Simulation summary

## single Co atom on freestanding 1H-MoTe2 monolayer with an Te divacancy formed by removing the top and bottom Te atoms of one column
rev-vdW-DF2 on r²SCAN+rVV10 geometries results
remark: not checked against measurements; assumes that the spin changes freely; leaving the opening costs more
barrier to pass through the sheet from where it lands: 0.10 eV

## gaseous SeMe(NCO)⁻, doublet, anion of: (isocyanato)(methyl)selenium
ωB97X-D3(BJ) results
Se-C distance (center to ligand): 1.939 Å
Se-N distance: 2.607 Å
C-Se-N angle: 80 degrees

## amorphous InGaZnO4, Ga atom (bonded to 4 O at 1.84 to 1.85 Å), defect-free, quenched sample 2
DFT (r2SCAN) results
remark: such values missed their lab check; a learned potential made the glass
quadrupole coupling C_Q of ⁷¹Ga: 11.2 MHz
field-gradient asymmetry η: 0.70

## amorphous indium gallium zinc oxide with an atomic ratio of In:Ga:Zn = 1:3:2, O atom (bonded to 2 In and 1 Ga; 2.44 Å from the defect) at an O vacancy holding two H (charge 0; as two H on metals; the missing O was bonded to 2 Ga and 1 Zn; nearest metals Ga at 1.7 Å, Zn at 2.0 Å, Ga at 2.0 Å, Ga at 3.1 Å and In at 3.4 Å)
LAK on r²SCAN geometries results
remark: such values missed their lab check; a learned potential made the glass
quadrupole coupling C_Q of ¹⁷O: 4.31 MHz

## wurtzite GaN, tungsten-for-gallium substitution, net spin 0 μB at charge +3 and 1 μB at charge +2
DD-r²SCAN + one-dimensional multiphonon theory with HSE06 coupling results
remark: other routes probably dominate; the repulsion is overstated; such values missed their lab check badly, and real capture can be far faster
direct multiphonon capture cross-section at 300 K (hole capture at charge +2): 3.1e-24 cm²

## ZrO2:Nd (Pca2₁, 12.5% cation-site substitution, 3.12% of O sites vacant for charge balance), stress-free, one quasi-random Zr28Nd4O62 cell
hybrid DFT (HSE06) results
remark: not checked against measurements; the polar phase is strongly distorted
Hill bulk modulus: 183 GPa
Hill shear modulus: 83 GPa

## amorphous indium gallium zinc oxide with an atomic ratio of In:Ga:Zn = 10:1:1, In atom (bonded to 5 O at 2.10 to 2.22 Å), defect-free, quenched sample 1
DFT (r2SCAN) results
remark: such values missed their lab check, which had only other elements; a learned potential made the glass
quadrupole coupling C_Q of ¹¹⁵In: -117 MHz
field-gradient asymmetry η: 0.69

## amorphous TiO2 with 4.1×10¹⁴ OH/cm², reaction HfCp(OMe)3 → Hf(C5H5)(OMe)2* + OMe* (HfCp(OMe)3 = (cyclopentadienyl)trimethoxohafnium), 1.46 nm² cell
rev-vdW-DF2//r²SCAN+rVV10 results
remark: not checked against measurements; one patch of a glass that a learned potential made
reaction energy (from the separated reactants to the adsorbed products): -1.43 eV

## Cu [Fm-3m], adsorbed atomic H on the (100) surface, unreconstructed, with the step along [011], on the vicinal (9 -1 1) surface with terraces 11.4 Å wide, one H per 7.6 Å of step, with H in the terrace's middle, bonded to 4 Cu of the terrace
DFT-PBEsol results
height above the unrelaxed terrace: 0.53 Å
shortest H-Cu distance: 1.85 Å

## titanium-doped In2O3 (Ia-3) with [Ti_In] = 1.9×10²¹ cm⁻³ (6.25% of that sublattice), periodic array of neutral dopants, site beside 6 O, at the undoped r2SCAN lattice, site symmetry 2, no spin-orbit coupling
TASK on r²SCAN geometries results
remark: the same calculation in HSE06 missed its lab check; another form is close in energy, and other methods may prefer it; the band is ill-defined, so it's taken as rigid; dopant states pin the Fermi level, so the carrier count is an estimate
Fermi level above the valence band edge: 4.181 eV
rise of the absorption edge: 1.542 eV

## interstitial H in amorphous In-Ga-Zn oxide (In:Ga:Zn = 4:1:1), 174-atom sample no. 1
HSE06 (relaxed in HSE06) results
remark: a learned potential made the glass; the activation energy is too high, to judge by measurements
long-range migration barrier from the deepest site (charge +1): 1.60 eV

## A-type La2O3, germanium-for-lanthanum substitution complexed with the oxygen vacancy, in its lowest form at each charge
DD-r²SCAN results
remark: not checked against measurements
lowest principal value of the elastic dipole (positive if it expands the crystal) (charge -1, Fermi level at the valence band top): 2.1 eV
middle principal value of the elastic dipole (positive if it expands the crystal) (charge -1, Fermi level at the valence band top): 4.4 eV
highest principal value of the elastic dipole (positive if it expands the crystal) (charge -1, Fermi level at the valence band top): 6.8 eV

## Si-H oxidation of Si(OH)2F-H by HO2⁻(aq), 3 further explicit waters, etchant at 1 mol/L, multistep oxidation
r²SCAN-D4/SMD//B3LYP-D4 results
remark: this method missed its lab check
Gibbs energy barrier at 25 °C (largest rise from the reactants or any minimum reached first): 31.8 kJ/mol
log10 of the Eyring rate per bond in s⁻¹ (25 °C, 1 mol/L of etchant): 7.2

## gas-phase ion-pair formation e⁻ + Mo(NtBu)Br2 → MoBr2⁻ + NtBu⁺ (rearranged) + e⁻
B2GP-PLYP-D3(BJ)//ωB97X-D3(BJ) results
remark: not checked against measurements
thermochemical threshold energy at 0 K: 8.76 eV

## electron-induced ion-pair dissociation of gaseous AgCl(N2) into N2⁺ and AgCl⁻
ωB97M-V//ωB97X-D3(BJ) results
remark: not checked against measurements; unsure, as CCSD(T) disagrees
thermochemical threshold energy at 0 K: 14.98 eV

## diffusion of the Si self-interstitial in bulk CoSi2
DFT-PBEsol results
remark: the same calculation in r2SCAN missed its lab check; the defect's lowest form includes an antisite, and might come apart
migration barrier: 2.78 eV